Computed values

r²SCAN gives an In atom (neighbours O at 2.10, 2.11, 2.15 and 2.19 Å; H at 1.90 Å; nearest metal Zn at 3.22 Å; 1.9 Å from the defect) at an O vacancy holding two H (charge +2; as one H on metal and a hydroxyl; the missing O was bonded to 3 In and 1 Zn; nearest metals In at 2.2 Å, In at 2.4 Å, Zn at 2.5 Å, In at 3.1 Å and In at 3.2 Å) in a-InGaZnO (In:Ga:Zn = 1:3:6) (remark: such values missed their lab check, which had only other elements; a learned potential made the glass; the sign means little, as η is near 1) a C_Q(¹¹⁵In) of -160 MHz and an EFG asymmetry parameter η of 0.91.
r²SCAN gives an In atom (neighbours O at 2.00, 2.04, 2.08 and 2.12 Å; nearest metal Zn at 2.93 Å; 2.39 Å from the defect) at an O vacancy (charge +2; the missing O was bonded to 3 In and 1 Ga; nearest metals In at 2.4 Å, In at 2.4 Å, In at 2.5 Å, Ga at 2.6 Å and Ga at 2.6 Å) in a-InGaZnO (In:Ga:Zn = 2:3:1) (remark: such values missed their lab check, which had only other elements; a learned potential made the glass; includes a lasting rearrangement of the glass) a C_Q(¹¹⁵In) of 196 MHz and an EFG asymmetry parameter η of 0.56.
LAK on r²SCAN geometries gives an In atom (bonded to 5 O; 3.59 Å from the defect) at an O vacancy holding two H (charge 0; as two H on metals; the missing O was bonded to 1 In and 3 Zn; nearest metals Zn at 1.9 Å, Zn at 2.0 Å, In at 2.1 Å, Zn at 2.7 Å and Zn at 2.9 Å) in amorphous In-Zn mixed oxide with a molar In-to-Zn ratio of 1:2 (remark: such values missed their lab check, which had only other elements; a learned potential made the glass) a C_Q(¹¹⁵In) of 193 MHz.
LAK on r²SCAN geometries gives an In atom (bonded to 6 O; 3.79 Å from the defect) at an O vacancy (charge 0; the missing O was bonded to 4 In; nearest metals In at 2.0 Å, In at 2.0 Å, In at 2.5 Å, In at 2.6 Å and In at 3.3 Å) in amorphous In-Zn mixed oxide with a molar In-to-Zn ratio of 2:1 (remark: such values missed their lab check, which had only other elements; a learned potential made the glass; it may ionize in a larger cell; includes a lasting rearrangement of the glass) a C_Q(¹¹⁵In) of 169 MHz.
LAK on r²SCAN geometries predicts that an In atom (bonded to 5 O at 2.04 to 2.32 Å) in amorphous In-Ga mixed oxide with a molar In-to-Ga ratio of 2:1 (defect-free, quenched sample 7) (remark: such values missed their lab check, which had only other elements; a learned potential made the glass) has a C_Q(¹¹⁵In) of 171 MHz.
r²SCAN gives an In atom (bonded to 6 O; 3.58 Å from the defect) at interstitial H (charge -1; as H on metal; nearest metals In at 1.8 Å, In at 2.3 Å, In at 2.4 Å, In at 3.6 Å and In at 3.7 Å) in amorphous In-Zn mixed oxide with a molar In-to-Zn ratio of 5:1 (remark: such values missed their lab check, which had only other elements; a learned potential made the glass; usually not the lowest form at this charge; includes a lasting rearrangement of the glass) a C_Q(¹¹⁵In) of -157 MHz and an EFG asymmetry parameter η of 0.73.
HSE06 on r²SCAN geometries predicts that an In atom (bonded to 5 O; 3.78 Å from the defect) at an O vacancy holding one H (charge +1; as H on metal; the missing O was bonded to 1 In, 1 Ga and 1 Zn; nearest metals Zn at 1.9 Å, In at 2.2 Å, In at 3.0 Å, Zn at 3.1 Å and Zn at 3.1 Å) in a-InGaZnO (In:Ga:Zn = 2:1:3) (remark: such values missed their lab check, which had only other elements; a learned potential made the glass; includes a lasting rearrangement of the glass) has a C_Q(¹¹⁵In) of 431 MHz.
LAK on r²SCAN geometries gives an In atom (bonded to 4 O; 1.82 Å from the defect) at an O vacancy with one H 3.2 Å away (charge -1; as H on metal; the missing O was bonded to 3 In and 1 Ga; the metals nearest to the vacant site are Ga at 1.7 Å, In at 1.8 Å, In at 2.5 Å, Ga at 3.6 Å and Ga at 3.7 Å) in amorphous In-Ga oxide (In:Ga = 1:1) (remark: such values missed their lab check, which had only other elements; a learned potential made the glass; metals trap two of the electrons, and in HSE06 such forms are almost never as stable as charge +1) a C_Q(¹¹⁵In) of 300 MHz.
LAK on r²SCAN geometries gives an In atom (bonded to 5 O at 2.07 to 2.40 Å) in amorphous In-Zn oxide (In:Zn = 1:1) (defect-free, quenched sample 6) (remark: such values missed their lab check, which had only other elements; a learned potential made the glass) a C_Q(¹¹⁵In) of 322 MHz.
LAK on r²SCAN geometries gives an In atom (bonded to 5 O at 2.02 to 2.26 Å) in amorphous In-Ga mixed oxide with a molar In-to-Ga ratio of 3:1 (defect-free, quenched sample 6) (remark: such values missed their lab check, which had only other elements; a learned potential made the glass) a C_Q(¹¹⁵In) of -369 MHz.
HSE06 on r²SCAN geometries gives an In atom (bonded to 4 O and 1 H; to 5 O without the defect; 1.93 Å from the defect) at an O vacancy with one H 2.2 Å away (charge -1; as H on metal; the missing O was bonded to 1 In, 1 Ga and 2 Zn; the metals nearest to the vacant site are Ga at 1.7 Å, Zn at 1.8 Å, Zn at 2.3 Å, In at 2.4 Å and Zn at 2.9 Å) in non-crystalline InGaZnO4 formed by cooling at 3 kelvin per picosecond (remark: such values missed their lab check, which had only other elements; a learned potential made the glass; metals trap two of the electrons, and in HSE06 such forms are almost never as stable as charge +1) a C_Q(¹¹⁵In) of 261 MHz.
LAK on r²SCAN geometries predicts that an In atom (bonded to 6 O at 2.08 to 2.33 Å) in amorphous In2O3 (defect-free, quenched sample 6) (remark: such values missed their lab check, which had only other elements; a learned potential made the glass) has a C_Q(¹¹⁵In) of -197 MHz.
LAK on r²SCAN geometries predicts that an In atom (bonded to 5 O; 2.58 Å from the defect) at an O vacancy holding one H (charge -1; as H on metal; the missing O was bonded to 2 In and 1 Ga; nearest metals In at 1.8 Å, In at 1.8 Å, Ga at 2.1 Å, In at 3.1 Å and Ga at 3.2 Å) in amorphous In-Ga-Zn oxide (In:Ga:Zn = 4:2:3) (remark: such values missed their lab check, which had only other elements; a learned potential made the glass; it may ionize in a larger cell; metals trap two of the electrons, and in HSE06 such forms are almost never as stable as charge +1) has a C_Q(¹¹⁵In) of 185 MHz.
r²SCAN predicts that an In atom (bonded to 5 O; to 6 O without the defect; 2.60 Å from the defect) at an O vacancy (charge +2; the missing O was bonded to 1 In and 2 Ga; nearest metals Ga at 2.6 Å, In at 2.6 Å, Ga at 2.8 Å, Ga at 3.0 Å and Ga at 3.2 Å) in a-InGaZnO (In:Ga:Zn = 1:4:1) (remark: such values missed their lab check, which had only other elements; a learned potential made the glass; the sign means little, as η is near 1) has a C_Q(¹¹⁵In) of 250 MHz and an EFG asymmetry parameter η of 0.99.
HSE06 on r²SCAN geometries gives an In atom (bonded to 6 O; 3.54 Å from the defect) at an O vacancy with one H 3.6 Å away (charge -1; as H on metal; the missing O was bonded to 2 In and 2 Zn; the metals nearest to the vacant site are In at 1.8 Å, In at 2.1 Å, Zn at 2.3 Å, Zn at 2.4 Å and In at 3.5 Å) in a-InGaZnO (In:Ga:Zn = 1:1:4) (remark: such values missed their lab check, which had only other elements; a learned potential made the glass; it may ionize in a larger cell; metals trap two of the electrons, and in HSE06 such forms are almost never as stable as charge +1; the sign means little, as η is near 1) a C_Q(¹¹⁵In) of -204 MHz.
r²SCAN with semicore states predicts that an In atom (bonded to 5 O at 2.06 to 2.27 Å) in a-InGaZnO (In:Ga:Zn = 3:2:1) (defect-free, quenched sample 8) (remark: such values missed their lab check, which had only other elements; a learned potential made the glass) has a C_Q(¹¹⁵In) of 433 MHz.
LAK on r²SCAN geometries gives an In atom (bonded to 5 O; 3.31 Å from the defect) at an O vacancy with one H 2.3 Å away (charge -1; as H on metal; the missing O was bonded to 1 In, 1 Ga and 1 Zn; the metals nearest to the vacant site are Ga at 1.6 Å, In at 1.8 Å, Zn at 2.6 Å, Zn at 2.9 Å and Ga at 3.4 Å) in a-InGaZnO (In:Ga:Zn = 2:1:1) (remark: such values missed their lab check, which had only other elements; a learned potential made the glass; metals trap two of the electrons, and in HSE06 such forms are almost never as stable as charge +1) a C_Q(¹¹⁵In) of 276 MHz.
LAK on r²SCAN geometries predicts that an In atom (bonded to 5 O; 3.50 Å from the defect) at an O vacancy with one H 2.5 Å away (charge -1; as H on metal; the missing O was bonded to 2 In and 1 Ga; the metals nearest to the vacant site are In at 1.4 Å, Ga at 1.6 Å, In at 2.2 Å, In at 3.2 Å and In at 3.5 Å) in a-InGaZnO (In:Ga:Zn = 10:1:1) (remark: such values missed their lab check, which had only other elements; a learned potential made the glass; metals trap two of the electrons, and in HSE06 such forms are almost never as stable as charge +1) has a C_Q(¹¹⁵In) of -213 MHz.
r²SCAN with semicore states predicts that an In atom (bonded to 5 O at 2.06 to 2.29 Å) in amorphous In-Ga mixed oxide with a molar In-to-Ga ratio of 1:2 (defect-free, quenched sample 5) (remark: such values missed their lab check, which had only other elements; a learned potential made the glass) has a C_Q(¹¹⁵In) of -261 MHz.
HSE06 on r²SCAN geometries predicts that an In atom (bonded to 6 O; to 5 O without the defect; 3.92 Å from the defect) at an O vacancy (charge 0; the missing O was bonded to 4 In; nearest metals In at 1.9 Å, In at 2.2 Å, In at 2.3 Å, In at 2.7 Å and In at 3.9 Å) in a-InGaZnO (In:Ga:Zn = 4:1:1) (remark: such values missed their lab check, which had only other elements; a learned potential made the glass; the sign means little, as η is near 1) has a C_Q(¹¹⁵In) of -211 MHz.
r²SCAN predicts that an In atom (bonded to 5 O; to 4 O without the defect; 3.63 Å from the defect) at an O vacancy (charge +2; the missing O was bonded to 2 In and 1 Zn; nearest metals In at 2.2 Å, In at 2.3 Å, Zn at 2.5 Å, Zn at 2.9 Å and Ga at 3.5 Å) in a-InGaZnO (In:Ga:Zn = 2:1:2) (remark: such values missed their lab check, which had only other elements; a learned potential made the glass) has a C_Q(¹¹⁵In) of 239 MHz and an EFG asymmetry parameter η of 0.79.
r²SCAN predicts that an In atom (with a share of the trapped electrons; neighbours O at 2.14, 2.16, 2.24 and 2.30 Å; nearest metal In at 2.91 Å; 1.85 Å from the defect) at an O vacancy with one H 3.4 Å away (charge -1; as H on metal; the missing O was bonded to 2 In, 1 Ga and 1 Zn; the metals nearest to the vacant site are In at 1.9 Å, In at 1.9 Å, In at 2.5 Å, Zn at 2.5 Å and Ga at 3.3 Å) in a-InGaZnO (In:Ga:Zn = 3:1:1) (remark: such values missed their lab check, which had only other elements; a learned potential made the glass; metals trap two of the electrons, and in HSE06 such forms are almost never as stable as charge +1; the sign means little, as η is near 1) has a C_Q(¹¹⁵In) of 197 MHz and an EFG asymmetry parameter η of 0.90.
LAK on r²SCAN geometries gives an In atom (bonded to 5 O; 3.29 Å from the defect) at interstitial H (charge +1; as a hydroxyl; nearest metals Zn at 2.3 Å, Zn at 2.4 Å, In at 2.7 Å, Zn at 2.9 Å and Zn at 3.2 Å) in amorphous In-Zn mixed oxide with a molar In-to-Zn ratio of 1:3 (remark: such values missed their lab check, which had only other elements; a learned potential made the glass; includes a lasting rearrangement of the glass) a C_Q(¹¹⁵In) of -261 MHz.